Calculated properties

Calculations on the (50-54) twin boundary of TaN in its WC-type structure with r2SCAN (remark: a lower structure may exist) yield a closest N-N contact distance of 2.58 Å, a shortest nitrogen-tantalum distance of 2.00 Å and a closest Ta-Ta contact distance of 2.81 Å.
With ωB97M-V/SMD//B3LYP-D4 with no outer waters, we obtain for the neutral complex [Ni(CO3)(H2O)4] in water (distorted octahedral, triplet, ligand bound by 2 O; ligand, in any protonation state: carbonate) a highest occupied MO energy of -8.958 eV, a LUMO energy (may be a diffuse state) of 0.557 eV, a Gibbs energy of solvation in a continuum solvent of -303.2 kJ/mol and a molecular dipole moment of 20.48 D.